Formula	Case	Functional	Binding energy of occupied level 1 (counted from the highest, with levels of like energy grouped) [eV]	Binding energy of occupied level 2 (counted from the highest, with levels of like energy grouped) [eV]	Binding energy of occupied level 3 (counted from the highest, with levels of like energy grouped) [eV]	Binding energy of occupied level 4 (counted from the highest, with levels of like energy grouped) [eV]	Binding energy of occupied level 5 (counted from the highest, with levels of like energy grouped) [eV]	Binding energy of occupied level 6 (counted from the highest, with levels of like energy grouped) [eV]
gaseous Si(GeH3)(NMe2)3	name: tris(dimethylamino)(germyl)silane	G0W0@ωB97X-D3(BJ)//ωB97X-D3(BJ)	8.0	8.7	10.3	11.6	12.3	13.1